DFT results

Compound  Case  Method  Lower bound on the transition state's imaginary frequency [cm-1]
hydroxylated α-cristobalite SiO2(101) (single silanols, 4.9 OH/nm²)  reaction O-SiH3* + Me2NNH2 → O-SiH2(NHNMe2)* + H2 (co-reactant's ligand exchange; following O-H* + SiH3(NiPr2) → O-SiH3* + HNiPr2; the grafted Si is bonded to one O of the surface), computational cell spanning 1.63 nm^2  r2SCAN+rVV10  685
H-terminated Ge(100)-(2×1) (one H per dimer atom)  etch step (*Ge)2GeF2 + HF(g) + HF(g) → (*Ge)GeF3 + *GeH + HF(g) (HF breaking the Ge-Ge back bond, with a second HF as the proton's relay; once the site has reacted with 1 HF), lateral cell size: 1.28 nm²  r2SCAN+rVV10  514